We ran PBEsol on the (11-20) facet of NiCoSi4 (space group No. 166) (d_slab = 5.7 Å) and found that its mean nearest-neighbor separation is 2.290 angstrom, its film thickness t from the outermost nuclear positions is 3.814 angstrom and its separation of the closest pair of atoms is 2.272 angstrom.
We ran PBEsol on the (100) surface of TaNb3S8 (space group Cmmm) (8.5 Å film) and found that its computed bandgap is 0.00 eV.
When a neutral missing Ru atom (site 2 of 2) in Ru3NbO8 (space group No. 65) (24 atoms per supercell) is calculated with r2SCAN, the density of states N(E) averaged over approximately EF ± 0.4 eV is 0.642 states/eV per atom.
We ran HSE06 on a neutral missing P atom (site 1 of 2) in ordered AlP0.75As0.25 (space group No. 38) (32 atoms per supercell) (remark: doubtful) and found that its total spin magnetic moment of the cell is 0.000 μB and its maximum site-projected spin moment is 0.000 μB.
We ran PBE+D3(BJ) on PbSi2N4 (space group Pm) (remark: doubtful) and found that its harmonic average of the effective mass of holes over crystal directions is 2.412 m₀.
When the (10-10) facet of Ta2HfC3 (space group No. 164) (d_slab = 11.1 Å) is calculated with r2SCAN (remark: doubtful: it includes the strain energy of another functional's geometry), the surface formation energy is 3.81 J/m^2.
When the (110) facet of tetragonal molybdenum monoboride (d_slab = 6.6 Å) is calculated with r2SCAN, the electron work function is 4.65 eV.
When a Sn substitutional on Al (next to 12 Al) in Al3Cu (space group No. 123) (1 in every 24 substituted) is calculated with PBEsol+D3(BJ), the density of states N(E) averaged over approximately EF ± 0.4 eV is 0.336 states/eV per atom.
We ran SevenNet-l3i5 (machine-learned potential) on a Sb substitutional on Bi in Bi2Sc2Rb2S (space group No. 139) (1 in every 10 substituted) and found that its ΔE_sub is -0.38 eV.
We ran PET-OMat-S (machine-learned potential) on Au3CoTh2 (space group No. 187) and found that its formation energy per atom is -0.49 eV atom⁻¹.
We ran PBEsol on the (010) facet of Cd3Se2S (space group No. 36) (d_slab = 11.0 Å) and found that its ionization energy is 5.77 eV.
We ran LDA on the (001) facet of Sn2Ni3Sb2 (space group No. 12) (d_slab = 15.3 Å) and found that its surface formation energy is 0.95 J/m^2.
When the (001) facet of GeSiN2O (space group No. 4) (d_slab = 19.3 Å) is calculated with revPBE (remark: doubtful: it includes the strain energy of another functional's geometry), the surface formation energy is 1.38 J/m^2.
We ran r2SCAN on the (11-20) surface of Ge3Si (space group R3m) (6.0 Å film, hydrogen-capped) and found that its slab thickness between the outermost non-H nuclei is 3.945 angstrom and its smallest separation between two non-hydrogen atoms is 2.385 angstrom.
When GeSi5N8 (space group Pm) is calculated with PW91 (remark: doubtful: it includes the strain energy of another functional's geometry), the formation energy per atom is -0.93 eV atom⁻¹.
When the (010) facet of AlInB2Sb4 (space group No. 8) (d_slab = 8.1 Å) is calculated with r2SCAN, the conduction band minimum below the vacuum level is 4.35 eV.